{"compound": "gas-phase reaction SiEt(NMe2)3 → Si(NMe2)3 + Et", "method": "PBE0-D3(BJ)", "bond dissociation enthalpy at 298 K [kJ/mol]": 349.8, "reaction entropy at 298 K and 1 bar [J/(mol K)]": 211}
{"compound": "aminated m-HfO2(001) slab carrying bridge-bonded NH2 (3.8 nm⁻²) and bridge-bonded OH (3.8 nm⁻²)", "system": "butanethiol adsorbed, in-plane cell area 1.06 nm²", "method": "transition-state theory on HSE06-D3(BJ)//r2SCAN+rVV10", "remark": "not checked against measurements; the slab has a lower form", "Arrhenius activation energy of molecular desorption (250 °C) [eV]": 0.84, "log10 of the rate constant of molecular desorption in s⁻¹ (150 °C)": 7.7, "log10 of the rate constant of molecular desorption in s⁻¹ (250 °C)": 9.6, "log10 of the rate constant of molecular desorption in s⁻¹ (350 °C)": 10.9, "log10 of the rate constant of molecular desorption in s⁻¹ (450 °C)": 11.8}
{"compound": "dissociative electron attachment to gas-phase RuH2F yielding RuH2⁻ + F", "method": "B2GP-PLYP-D3(BJ)//ωB97X-D3(BJ)", "remark": "not checked against measurements; a species has a lower, rearranged form", "thermochemical threshold energy at 0 K [eV]": 3.12}
{"compound": "4H-SiC", "space_group": "P63mc, No. 186", "system": "complex of a Si vacancy and a P dopant on a Si site (V_Si–P_Si), 4H polytype, charge -1, spin 1, on the hexagonal site of Si and the quasi-cubic site of Si, about Cs symmetry, nucleus: Si with 4 C at 1.83 to 1.92 Å, 1.83 Å from the atom with the most spin, mean of 2 alike", "method": "DD-PBE0 on HSE06 geometries", "remark": "the isotropic part lacks core polarization", "isotropic ²⁹Si hyperfine coupling a [MHz]": 11.0, "axial ²⁹Si hyperfine coupling b (A∥ = a + 2b) [MHz]": -0.77}
{"compound": "bare Si(100) slab with p(2×2) dimer buckling", "system": "surface Si atom (bonded to 3 Si, and to S of the adsorbate; 0.5 Å below the adsorbate-free surface's top heavy atom) beside intact adsorbed H2S, 0.85 nm⁻² coverage", "method": "HSE06 ΔSCF on r2SCAN+rVV10 geometries", "remark": "its lab check passed, but had no case like this; at best metastable, as a reacted form is lower", "core-level Si 2p3/2 binding energy (from the vacuum level of the adsorbate-free surface, calibrated to one measured line) [eV]": 105.04, "core-level Si 2p3/2 binding-energy shift (relative to the substrate's own line) [eV]": 0.74}
{"compound": "periclase (MgO)", "system": "Zn at an interstitial site (Zn_i)", "method": "DD-RSH-CAM", "distance from the Zn atom to its nearest neighbour, O (charge +2) [Å]": 1.87, "distance from the Zn atom to its nearest neighbour, O (charge +1) [Å]": 1.91, "distance from the Zn atom to its nearest neighbour, O (charge 0) [Å]": 1.97}
{"compound": "gas-phase electron-impact dissociative ionization CClBrI + e⁻ → Cl⁺ + CBrI + 2e⁻", "method": "B2GP-PLYP-D3(BJ)//ωB97X-D3(BJ)", "remark": "not checked against measurements", "thermochemical threshold energy at 0 K [eV]": 15.95}
{"compound": "Cu2Al3", "space_group": "P-3m1, No. 164", "system": "structure optimized with r2SCAN", "method": "r2SCAN + Boltzmann transport with a constant mean free path", "remark": "this method missed its lab check", "apparent carrier density from the size of the mean Hall coefficient at 295 K [×10²² cm⁻³]": 2.27, "Hall mobility at 295 K per nm of mean free path [cm²/(V s)]": 1.97}
{"compound": "rocksalt LuBi", "space_group": "Fm-3m, No. 225", "system": "structure optimized with r2SCAN", "method": "HSE06 + Boltzmann transport with a constant mean free path", "remark": "the same calculation in r2SCAN missed its lab check; without dispersion, so weakly bound layers or chains may lie too far apart; the mean Hall coefficient's sign depends on the scattering that is assumed", "ordinary weak-field Hall coefficient at 295 K (negative if electron-like) [×10⁻¹⁰ m³/C]": -12.0}
{"compound": "bromine transfer from adsorbed SiHBr2 to the Si-terminated (10-11) surface of hexagonal MoSi2 to form adsorbed SiHBr", "method": "optB88-vdW//rev-vdW-DF2", "remark": "the same calculation in rev-vdW-DF2 missed its lab check; the surface itself rearranges; an earlier saddle may be higher", "activation barrier from the adsorbed reactant [eV]": 0.05}
{"compound": "GaMe3 adsorbed on W(110), with half a layer of O in threefold hollows (2×1)", "system": "coverage 0.88 per nm², reacted: split into GaC2H6 (on W) and CH3 (on W), 1 Ga-C bond opened", "method": "r2SCAN+rVV10", "remark": "not checked against measurements; other products may be lower", "reactive adsorption energy from the gas (negative if exothermic) [eV]": -1.78}
{"compound": "dissociation of gaseous RhH(PF3)2⁻ into RhH(PF3) and PF3⁻", "method": "ωB97M-V//ωB97X-D3(BJ)", "remark": "not checked against measurements", "dissociation energy at 0 K [eV]": 3.51}
{"compound": "diffusion of the Si self-interstitial along the (114)[1-10] symmetric tilt grain boundary in C11b WSi2", "method": "r²SCAN", "remark": "not checked against measurements", "segregation energy from the same defect in bulk WSi2 (negative if bound) [eV]": -4.26}
{"compound": "amorphous Si4O5N2", "system": "one NO molecule, at one cell's lowest site, centred 2.6 Å from the nearest atom of the undisturbed glass, closest contact N to O 2.75 Å", "method": "r2SCAN+rVV10", "remark": "not checked against measurements; a learned potential made the glass; the search can miss sites where the gas takes an electron or reacts", "solution energy (from the free gas, negative if bound) [eV]": -0.34, "zero-point correction to the solution energy [eV]": 0.05}
{"compound": "amorphous indium-zinc oxide (1:1 In:Zn)", "system": "Zn atom (bonded to 4 O; 2.46 Å from the defect) at interstitial H (charge +1; as a hydroxyl; nearest metals Zn at 2.5 Å, In at 2.6 Å, In at 2.6 Å, Zn at 2.6 Å and Zn at 2.9 Å)", "method": "r²SCAN", "remark": "not checked against measurements; a learned potential made the glass; includes a lasting rearrangement of the glass; without the cell's charged background, about 0.2 eV higher per unit of positive charge; with the core hole its sign may differ", "initial-state Zn 1s binding-energy shift (relative to its element's mean in the defect-free film) [eV]": 0.19, "initial-state Zn 1s binding-energy shift (relative to the same atom without the defect) [eV]": 0.12}
{"compound": "NbAs", "space_group": "I41md, No. 109", "system": "suspended 0.96 nm diameter [110]-oriented nanowire, longitudinal transport at 300 K, one 20-atom Nb10As10 unit per period", "method": "RPBE on rescaled r2SCAN geometries", "remark": "not checked against measurements; partly reconstructed from the ideal cut", "ballistic conductance [G₀]": 3.38, "ballistic conductance per cross-sectional area [×10¹⁵ S/m²]": 0.357, "ratio to the bulk's ballistic conductance per area": 5.93, "ratio to the bulk's conductivity (at the same constant relaxation time)": 4.55}
{"compound": "reaction GeOF(g) + e⁻ → GeO⁺(g) + F(g) + 2e⁻", "method": "PBE0-D3(BJ)//ωB97X-D3(BJ)", "remark": "not checked against measurements", "thermochemical threshold energy at 0 K [eV]": 13.39}
{"compound": "vapor-phase ligand metathesis of RhH(CO)4 with SiH2Cl2 giving RhCl(CO)4 and SiH3Cl", "method": "r2SCAN-D4//ωB97X-D3(BJ)", "remark": "not checked against measurements; part of the path wasn't followed, so the barrier may be higher", "activation enthalpy at 298 K (from separated reactants, singlet path) [kJ/mol]": 158.3}
{"compound": "gas-phase dissociation Zr(MeCp)2Me(OMe)⁺ → Zr(MeCp)2(OMe) + CH3⁺", "method": "ωB97M-V//ωB97X-D3(BJ)", "remark": "not checked against measurements", "dissociation energy at 0 K [eV]": 4.89}
{"compound": "hexagonal ZnO (P63mc) with I substituting for 6.25% of the O atoms (2.6×10²¹ cm⁻³)", "system": "neutral dopants in a periodic supercell, undoped r2SCAN lattice parameters, without SOC", "method": "HSE06 on r2SCAN geometries", "remark": "not checked against measurements; the valence band edge is ill-defined", "shift on doping of the lowest level into which the valence band edge splits [eV]": -0.110, "spectral weight of the lowest level into which the valence band edge splits [%]": 41, "shift on doping of the second-lowest level into which the valence band edge splits [eV]": 0.317, "spectral weight of the second-lowest level into which the valence band edge splits [%]": 35}
{"compound": "Si2ON2", "space_group": "Cmc21", "system": "Ru on Si's site", "method": "r²SCAN", "remark": "this charge state isn't settled", "distance from the Ru atom to its nearest neighbour, O (charge +2) [Å]": 1.80, "displacement of the Ru atom from the lattice site (charge +2) [Å]": 0.13, "distance from the Ru atom to its nearest neighbour, N (charge -2) [Å]": 1.98, "displacement of the Ru atom from the lattice site (charge -2) [Å]": 0.62}
{"compound": "first intermediate in the aqueous cleavage of the B-O bond of BF2-OSi(OH)3 (a cluster model of borosilicate glass) by H3PO4", "system": "3 further explicit waters, etchant at 1 mol/L, associative path; at this point: adduct", "method": "ωB97M-V/SMD//B3LYP-D4", "B-O Wiberg bond order (bond to the leaving group)": 0.81, "intrinsic atomic orbital charge on the central B [e]": 1.00, "intrinsic atomic orbital charge on the leaving O [e]": -0.92}
{"compound": "amorphous multicomponent oxide with In, Ga and Zn cations in a mole ratio of 3:1:2", "system": "O atom (bonded to 2 In and 1 Ga; 2.81 Å from the defect) at an O vacancy (charge 0; the missing O was bonded to 4 In; nearest metals In at 1.7 Å, In at 2.1 Å, In at 2.2 Å, In at 2.4 Å and Ga at 3.4 Å)", "method": "r²SCAN", "remark": "such values missed their lab check; a learned potential made the glass; includes a lasting rearrangement of the glass", "quadrupole coupling C_Q of ¹⁷O [MHz]": 4.18, "field-gradient asymmetry η": 0.67}
{"compound": "gas-phase ion-pair formation e⁻ + SnMe3Et → SnMe3⁻ + C2H5⁺ + e⁻", "method": "r2SCAN-D4//ωB97X-D3(BJ)", "remark": "not checked against measurements", "thermochemical threshold energy at 0 K [eV]": 9.25}